{"formula": "2-atom Ir cluster on CH3-terminated Si(111), with one CH3 per top-layer Si atom", "case": "lowest-energy structure found, unreacted with the surface", "xc": "DFT (PBEsol)", "remark": "the same calculation in r2SCAN+rVV10 missed its lab check; may include a change of the surface itself; an atom lies within the surface; includes the cost of raising sunken adatoms to the surface; rests on an intact structure that is metastable against reacting with the surface", "Eb = [n E_adatom/slab − E_cluster/slab − (n − 1) E_slab]/n [eV]": -1.76, "E_(N−1) + E1 − EN (adsorbed clusters and isolated adatom) [eV]": -3.53}
{"formula": "Mn_4 on NH-terminated TiN(111), NH filling every site of the next N layer", "case": "lowest-energy structure found, unreacted with the surface", "xc": "DFT (PBEsol)", "remark": "the same calculation in r2SCAN+rVV10 missed its lab check; rests on an intact structure that is metastable against reacting with the surface; an idealized termination", "Eb = [n E_adatom/slab − E_cluster/slab − (n − 1) E_slab]/n [eV]": 0.24, "E_(N−1) + E1 − EN (adsorbed clusters and isolated adatom) [eV]": -0.37, "cluster binding energy per atom with respect to atoms in vacuum (> 0 if bound) [eV]": 3.15}
{"formula": "Nb4/Ru(0001)", "case": "lowest-energy structure found, unreacted with the surface", "xc": "r²SCAN+rVV10", "remark": "this method missed its lab check", "Eb = [n E_adatom/slab − E_cluster/slab − (n − 1) E_slab]/n [eV]": -0.16, "E_(N−1) + E1 − EN (adsorbed clusters and isolated adatom) [eV]": -0.35, "E/atom above the bulk metal [eV]": 0.06, "cluster binding energy per atom with respect to atoms in vacuum (> 0 if bound) [eV]": 6.70, "E_2 + E_2 − EN (adsorbed clusters, N the total number of atoms) [eV]": -0.25}
{"formula": "Cu4 cluster on a (101)-oriented α-cristobalite SiO2 substrate with a surface density of 4.9 Si-H/nm²", "case": "lowest-energy structure found, unreacted with the surface", "xc": "HSE06+D3(BJ)//r²SCAN+rVV10", "remark": "the same calculation in r2SCAN+rVV10 missed its lab check; rests on an intact structure that is metastable against reacting with the surface", "Eb = [n E_adatom/slab − E_cluster/slab − (n − 1) E_slab]/n [eV]": 1.50, "cluster binding energy per atom with respect to atoms in vacuum (> 0 if bound) [eV]": 1.65, "E_2 + E_2 − EN (adsorbed clusters, N the total number of atoms) [eV]": 1.45}
{"formula": "α-Al2O3(0001)-supported Sb_4 cluster (bare support)", "case": "lowest-energy structure found, unreacted with the surface", "xc": "rev-vdW-DF2", "remark": "the same calculation in r2SCAN+rVV10 missed its lab check", "Eb = [n E_adatom/slab − E_cluster/slab − (n − 1) E_slab]/n [eV]": 1.43, "E_(N−1) + E1 − EN (adsorbed clusters and isolated adatom) [eV]": 1.94, "cluster binding energy per atom with respect to atoms in vacuum (> 0 if bound) [eV]": 2.66, "E_2 + E_2 − EN (adsorbed clusters, N the total number of atoms) [eV]": 1.49}
{"formula": "a 3-atom Ir cluster on monolayer 1T-PtSe2", "case": "lowest form found, unreacted with the surface", "xc": "DFT (PBEsol)", "remark": "the same calculation in r2SCAN+rVV10 missed its lab check; rests on an intact structure that is metastable against reacting with the surface", "Eb = [n E_adatom/slab − E_cluster/slab − (n − 1) E_slab]/n [eV]": 1.30, "E_(N−1) + E1 − EN (adsorbed clusters and isolated adatom) [eV]": 2.46, "E/atom above the bulk metal [eV]": 3.31, "cluster binding energy per atom with respect to atoms in vacuum (> 0 if bound) [eV]": 5.07}
{"formula": "6-atom Ta cluster on the bare m-HfO2(-111) surface", "case": "lowest-energy structure found, unreacted with the surface", "xc": "HSE06+D3(BJ)//r²SCAN+rVV10", "remark": "the same calculation in r2SCAN+rVV10 missed its lab check; rests on an intact structure that is metastable against reacting with the surface", "Eb = [n E_adatom/slab − E_cluster/slab − (n − 1) E_slab]/n [eV]": 2.56, "E_4 + E_2 − EN (adsorbed clusters, N the total number of atoms) [eV]": 3.87}
{"formula": "a 6-atom W cluster on W(110)", "case": "lowest form found, unreacted with the surface", "xc": "RPBE", "remark": "the same calculation in r2SCAN+rVV10 missed its lab check", "Eb = [n E_adatom/slab − E_cluster/slab − (n − 1) E_slab]/n [eV]": 0.45, "E_(N−1) + E1 − EN (adsorbed clusters and isolated adatom) [eV]": 0.89, "E/atom above the bulk metal [eV]": 0.78, "cluster binding energy per atom with respect to atoms in vacuum (> 0 if bound) [eV]": 6.88, "E_4 + E_2 − EN (adsorbed clusters, N the total number of atoms) [eV]": 1.06, "E_3 + E_3 − EN (adsorbed clusters, N the total number of atoms) [eV]": 1.50}
{"formula": "In2/Al(111)", "case": "lowest-energy structure found, unreacted with the surface", "xc": "r²SCAN+rVV10", "remark": "this method missed its lab check", "Eb = [n E_adatom/slab − E_cluster/slab − (n − 1) E_slab]/n [eV]": 0.10, "E_(N−1) + E1 − EN (adsorbed clusters and isolated adatom) [eV]": 0.20, "cluster binding energy per atom with respect to atoms in vacuum (> 0 if bound) [eV]": 2.51}
{"formula": "2-atom Ir cluster on bare Si0.5Ge0.5(100), with buckled dimers (p(2×2))", "case": "most stable isomer identified, with any surface reaction", "xc": "HSE06+D3(BJ)//r²SCAN+rVV10", "remark": "the same calculation in r2SCAN+rVV10 missed its lab check; an atom lies within the surface; may include a change of the surface itself; it reacts with the surface, and a lower structure may well be missing; the program warned about an electronic state", "Eb = [n E_adatom/slab − E_cluster/slab − (n − 1) E_slab]/n [eV]": 0.45}
{"formula": "a 2-atom Rh cluster on bare ZrN(100)", "case": "lowest form found, unreacted with the surface", "xc": "r²SCAN+rVV10", "remark": "this method missed its lab check", "Eb = [n E_adatom/slab − E_cluster/slab − (n − 1) E_slab]/n [eV]": 0.30, "E_(N−1) + E1 − EN (adsorbed clusters and isolated adatom) [eV]": 0.60, "E/atom above the bulk metal [eV]": 0.93, "cluster binding energy per atom with respect to atoms in vacuum (> 0 if bound) [eV]": 4.86}
{"formula": "a 5-atom Ir cluster on monolayer WS2", "case": "lowest form found, unreacted with the surface", "xc": "r²SCAN+rVV10", "remark": "this method missed its lab check", "Eb = [n E_adatom/slab − E_cluster/slab − (n − 1) E_slab]/n [eV]": 1.79, "E_(N−1) + E1 − EN (adsorbed clusters and isolated adatom) [eV]": 3.09, "E/atom above the bulk metal [eV]": 2.99, "cluster binding energy per atom with respect to atoms in vacuum (> 0 if bound) [eV]": 4.59}
{"formula": "3-atom Co cluster on the bare GaN(10-10) surface", "case": "lowest-energy structure found, unreacted with the surface", "xc": "DFT (PBEsol)", "remark": "the same calculation in r2SCAN+rVV10 missed its lab check; a much lower form may have been missed", "Eb = [n E_adatom/slab − E_cluster/slab − (n − 1) E_slab]/n [eV]": 1.21, "E_(N−1) + E1 − EN (adsorbed clusters and isolated adatom) [eV]": 1.56, "E/atom above the bulk metal [eV]": 1.77, "cluster binding energy per atom with respect to atoms in vacuum (> 0 if bound) [eV]": 4.05}
{"formula": "3-atom Ru cluster on the bare RuAl(110) surface", "case": "lowest-energy structure found, unreacted with the surface", "xc": "DFT (PBEsol)", "remark": "the same calculation in r2SCAN+rVV10 missed its lab check", "Eb = [n E_adatom/slab − E_cluster/slab − (n − 1) E_slab]/n [eV]": 0.26, "E_(N−1) + E1 − EN (adsorbed clusters and isolated adatom) [eV]": 0.45, "E/atom above the bulk metal [eV]": 1.39, "cluster binding energy per atom with respect to atoms in vacuum (> 0 if bound) [eV]": 6.38}
{"formula": "Au cluster with 6 atoms on a free-standing MoS2 single layer containing V_S at one in 16 top S sites", "case": "lowest-energy structure found, unreacted with the surface", "xc": "rev-vdW-DF2", "remark": "the same calculation in r2SCAN+rVV10 missed its lab check; each separated part has a vacancy of its own", "Eb = [n E_adatom/slab − E_cluster/slab − (n − 1) E_slab]/n [eV]": -0.43, "E_(N−1) + E1 − EN (adsorbed clusters and isolated adatom) [eV]": -0.75, "E_4 + E_2 − EN (adsorbed clusters, N the total number of atoms) [eV]": -0.40, "E_3 + E_3 − EN (adsorbed clusters, N the total number of atoms) [eV]": -0.34}
{"formula": "Au_3 on clean tetragonal W2N(001) (β-Mo2N structure)", "case": "lowest-energy structure found, unreacted with the surface", "xc": "r²SCAN+rVV10", "remark": "this method missed its lab check; the slab's magnetism may be an artefact; the surface is metastable, as it has a lower form; the flat form isn't level", "Eb = [n E_adatom/slab − E_cluster/slab − (n − 1) E_slab]/n [eV]": -0.17, "E_(N−1) + E1 − EN (adsorbed clusters and isolated adatom) [eV]": 0.53, "E/atom above the bulk metal [eV]": -0.24, "cluster binding energy per atom with respect to atoms in vacuum (> 0 if bound) [eV]": 4.06}
{"formula": "nickel cluster (n = 4) on a bare TaN(100) substrate in the distorted cubic phase", "case": "lowest-energy structure found, unreacted with the surface", "xc": "r²SCAN+rVV10", "remark": "this method missed its lab check; a much lower form may have been missed; the slab's magnetism may be an artefact; a soft, vacancy-free slab, unlike the real crystal; the flat form isn't level", "Eb = [n E_adatom/slab − E_cluster/slab − (n − 1) E_slab]/n [eV]": 0.62, "E_(N−1) + E1 − EN (adsorbed clusters and isolated adatom) [eV]": 0.76, "E/atom above the bulk metal [eV]": 1.06, "cluster binding energy per atom with respect to atoms in vacuum (> 0 if bound) [eV]": 3.79, "E_2 + E_2 − EN (adsorbed clusters, N the total number of atoms) [eV]": 0.45}
{"formula": "a 5-atom Cu cluster on Cu(111)", "case": "lowest form found, unreacted with the surface", "xc": "r²SCAN+rVV10", "remark": "this method missed its lab check", "Eb = [n E_adatom/slab − E_cluster/slab − (n − 1) E_slab]/n [eV]": 0.37, "E_(N−1) + E1 − EN (adsorbed clusters and isolated adatom) [eV]": 0.63, "E/atom above the bulk metal [eV]": 0.57, "cluster binding energy per atom with respect to atoms in vacuum (> 0 if bound) [eV]": 3.56, "E_3 + E_2 − EN (adsorbed clusters, N the total number of atoms) [eV]": 0.96}
{"formula": "Al2/Mo(110)", "case": "lowest-energy structure found, unreacted with the surface", "xc": "r²SCAN+rVV10", "remark": "this method missed its lab check", "Eb = [n E_adatom/slab − E_cluster/slab − (n − 1) E_slab]/n [eV]": 0.18, "E_(N−1) + E1 − EN (adsorbed clusters and isolated adatom) [eV]": 0.36, "E/atom above the bulk metal [eV]": -0.65, "cluster binding energy per atom with respect to atoms in vacuum (> 0 if bound) [eV]": 4.39}
{"formula": "supported Cu_5 cluster on bare WC(0001), W-terminated", "case": "lowest-energy structure found, unreacted with the surface", "xc": "RPBE", "remark": "the same calculation in r2SCAN+rVV10 missed its lab check", "Eb = [n E_adatom/slab − E_cluster/slab − (n − 1) E_slab]/n [eV]": 0.17, "E_(N−1) + E1 − EN (adsorbed clusters and isolated adatom) [eV]": 0.31, "E/atom above the bulk metal [eV]": -0.04, "cluster binding energy per atom with respect to atoms in vacuum (> 0 if bound) [eV]": 3.08, "E_3 + E_2 − EN (adsorbed clusters, N the total number of atoms) [eV]": 0.51}
{"formula": "6-atom platinum cluster supported on bare β-Si3N4(0001)", "case": "lowest-energy structure found, unreacted with the surface", "xc": "rev-vdW-DF2", "remark": "the same calculation in r2SCAN+rVV10 missed its lab check; the surface is metastable, as it has a lower form; the flat form isn't level", "Eb = [n E_adatom/slab − E_cluster/slab − (n − 1) E_slab]/n [eV]": 0.00, "E_(N−1) + E1 − EN (adsorbed clusters and isolated adatom) [eV]": 0.02, "E/atom above the bulk metal [eV]": 0.37, "E_4 + E_2 − EN (adsorbed clusters, N the total number of atoms) [eV]": -0.57, "E_3 + E_3 − EN (adsorbed clusters, N the total number of atoms) [eV]": -1.21}
{"formula": "6-atom Al cluster on the bare MgO(100) surface", "case": "lowest-energy structure found, unreacted with the surface", "xc": "DFT (PBEsol)", "remark": "the same calculation in r2SCAN+rVV10 missed its lab check", "Eb = [n E_adatom/slab − E_cluster/slab − (n − 1) E_slab]/n [eV]": 1.30, "E_(N−1) + E1 − EN (adsorbed clusters and isolated adatom) [eV]": 1.41, "E/atom above the bulk metal [eV]": 1.10, "cluster binding energy per atom with respect to atoms in vacuum (> 0 if bound) [eV]": 2.70, "E_4 + E_2 − EN (adsorbed clusters, N the total number of atoms) [eV]": 1.28, "E_3 + E_3 − EN (adsorbed clusters, N the total number of atoms) [eV]": 2.28}
{"formula": "supported Ru cluster (3 atoms) on clean TiO2(110) in the rutile structure", "case": "lowest-energy structure found, unreacted with the surface", "xc": "DFT (PBEsol)", "remark": "the same calculation in r2SCAN+rVV10 missed its lab check; depends on the slab's thickness", "Eb = [n E_adatom/slab − E_cluster/slab − (n − 1) E_slab]/n [eV]": 1.33, "E_(N−1) + E1 − EN (adsorbed clusters and isolated adatom) [eV]": 1.52, "E/atom above the bulk metal [eV]": 3.13, "cluster binding energy per atom with respect to atoms in vacuum (> 0 if bound) [eV]": 4.64}
{"formula": "4-atom Co cluster on the bare NiAl(110) surface", "case": "lowest-energy structure found, unreacted with the surface", "xc": "RPBE", "remark": "the same calculation in r2SCAN+rVV10 missed its lab check", "Eb = [n E_adatom/slab − E_cluster/slab − (n − 1) E_slab]/n [eV]": 0.37, "E_(N−1) + E1 − EN (adsorbed clusters and isolated adatom) [eV]": 0.79, "E/atom above the bulk metal [eV]": 1.03, "cluster binding energy per atom with respect to atoms in vacuum (> 0 if bound) [eV]": 3.32, "E_2 + E_2 − EN (adsorbed clusters, N the total number of atoms) [eV]": 1.21}